First-principles data

crystal, symmetry, system, method, remark, WF [eV]
Hf2 N4 Nb1 Zr1 (11-20) surface, No. 166, d_slab = 6.3 Å, r²SCAN, -, 3.08
Ag8 Al3 (0 0 1) surface, No. 12, d_slab = 10.1 Å, HSE06, -, 4.12
Ba2Sc2Sb2P, I4/mmm, "(100) surface, 7.4 Å film", HSE06, -, 2.92
Ge3 La1 Ru1 (1 0 0) surface, No. 107, d_slab = 4.4 Å, HSE03+SOC, -, 4.25
C4 Mo2 Ta1 W1 (11-20) surface, No. 156, d_slab = 5.8 Å, vdW-DF3-opt2, -, 4.56
Fe2Co3Ni2, R3m, "(11-20) surface, 4.9 Å film", r2SCAN+rVV10, -, 4.37
Z phase (NbCrN), -, "(1 1 0) surface, d_slab = 8.5 Å", PBEsol, -, 3.85
Ga1 Ge2 Sb1 (1 1 0) surface, No. 122, d_slab = 8.4 Å, r2SCAN+SOC, -, 4.51
Ag3 Ga2 Zn3 (0 1 0) surface, No. 12, d_slab = 5.1 Å, LDA, -, 4.02
Ba4PdCuZn2, P-6m2, "(11-20) surface, 11.2 Å film", vdW-DF3-opt1, -, 2.76
Mo1 Nb11 (0 1 0) surface, No. 65, d_slab = 20.8 Å, BEEF-vdW, -, 4.69
YPtAl, Pnma, "(010) surface, 4.4 Å film", vdW-DF2, -, 3.99
Ca2 In1 Pt2 (1 0 0) surface, No. 15, d_slab = 14.5 Å, PBEsol, -, 3.33
In2SeS, -, "neutral In vacancy (next to 1 In, 2 S and 1 Se) in a sheet, 32-atom cell", WC, doubtful, 5.97
Mg4NiCu, P4/mcc, "(101) surface, 8.0 Å film", r2SCAN+rVV10, -, 3.80
Cu5 In1 (1 0 0) surface, No. 65, d_slab = 3.8 Å, HSE06, -, 4.28
Co2 Fe3 Mn1 (0 1 0) surface, No. 65, d_slab = 11.9 Å, HSEsol, -, 4.52
ordered Nb₂CSi₀.₅Ge₀.₅ (11-20) surface, No. 187, d_slab = 8.0 Å, HISS, -, 4.00
Mg1 Pt2 Ti2 (1 0 1) surface, No. 127, d_slab = 9.6 Å, r²SCAN, -, 3.68
PoSe3, Im-3m, "(001) surface, 11.7 Å film", WC, -, 5.05
Mg5 Sn2 (1 1 0) surface, No. 72, d_slab = 13.1 Å, r2SCAN+rVV10, doubtful, 3.59
Pd4 Sc5 Zn1 (1 0 1) surface, No. 123, d_slab = 9.6 Å, r2SCAN+rVV10, -, 3.80
Ir1 Pt3 Sb8 (0001) surface, No. 148, d_slab = 11.2 Å, vdW-DF2, -, 4.52
Ga1 Hf4 N2 Sn1 (11-20) surface, No. 187, d_slab = 6.4 Å, r²SCAN, -, 3.65